Calculated properties

ordered In0.5Ga0.5S, two-dimensional structure
functional: r²SCAN
remark: doubtful
electron affinity (EA): 4.44 eV

hexagonal La2O3(001) surface in P-3m1, 6.0 Å thick
functional: GGA-PBEsol
electron affinity (EA): 1.72 eV
measured: La2O3 (P-3m1): electron affinity 1.9 eV

Sn2GeSeTe2(11-20) surface in P3m1, 8.5 Å thick
functional: PW91
electron affinity (EA): 4.01 eV

α-quartz SiO2(0001) surface, 7.3 Å thick
functional: GGA-PBE
electron affinity (EA): 4.78 eV
measured: SiO2 (amorphous): electron affinity 0.9 eV (300 K, approximate)

ordered CdSe0.5Te0.5(11-20) surface in R3m, 4.5 Å thick
functional: GGA-PBE
electron affinity (EA): 3.67 eV

ordered Si0.5Ge0.5O2(100) surface in P21, 13.0 Å thick
functional: r²SCAN
electron affinity (EA): 5.16 eV

Sn5CdO6 in Pmm2, two-dimensional structure, 1L
functional: r2SCAN+D3(BJ)
remark: doubtful
electron affinity (EA): 3.21 eV

chalcopyrite ZnSiP2(110) surface, 17.2 Å thick
functional: HSE06@PBE
electron affinity (EA): 4.40 eV

Janus SnSSe in P3m1, sheet, 1 layer
functional: PBE+D3(BJ)
remark: doubtful
electron affinity (EA): 5.03 eV

BiCuOTe(100) surface in P4/nmm, 8.0 Å thick
functional: r²SCAN
electron affinity (EA): 3.63 eV

PbBrI in R3m, two-dimensional structure, 2L
functional: HSE06@PBE
remark: doubtful
electron affinity (EA): 3.59 eV

TiCs2Cl4Br2(110) surface in Imm2, 18.0 Å thick
functional: HSE
electron affinity (EA): 3.96 eV

InSb(110) surface, 11.7 Å thick
functional: PBE+D3
electron affinity (EA): 4.03 eV
measured: electron affinity 4.59 eV (single crystal, (110) face, photoelectric threshold minus gap)

Al2PAs in R3m, (11-20) surface, 3.9 Å film
functional: LDA
electron affinity (EA): 4.01 eV

orthorhombic CsPbBr3 in Pnma, (010) surface, 4.5 Å film
functional: GGA-PBE
electron affinity (EA): 2.53 eV

WS3 in P4/ncc, two-dimensional structure, 1L
functional: HSE06@PBE
electron affinity (EA): 4.29 eV

ScSb3Se2Te4, point defect Te_Se^{0} (3-fold site) in a sheet, supercell of 20 atoms
functional: GGA-PBE
remark: doubtful
electron affinity (EA): 3.99 eV

LaH3 in Fm-3m, (110) surface, 7.9 Å film
functional: LDA
electron affinity (EA): 2.22 eV

α-cristobalite GeO2(100) surface in P41212, 5.0 Å thick
functional: PBEsol+D3(BJ)
electron affinity (EA): 4.83 eV

Ge2Sn(10-11) surface in P-3m1, d_slab = 3.5 Å, hydrogen termination
functional: GGA-PBE
electron affinity (EA): 4.36 eV

brookite TiO2(010) surface, 4.6 Å thick
functional: GGA-PBE
electron affinity (EA): 4.80 eV
measured: TiO2 (phase not stated): electron affinity 4.2 eV (approximate, solar cell photoanode)

CaF2, (111) film, about 13 Å thick, with Cl for the outermost F
functional: GGA-PBE
electron affinity (EA): 3.04 eV

CdCl2-type CoCl2, two-dimensional structure, 3L
functional: MS2
electron affinity (EA): 5.17 eV

AlGa2P2As(11-20) surface in P3m1, 7.9 Å thick
functional: r2SCAN+D3(BJ)-ATM
electron affinity (EA): 4.10 eV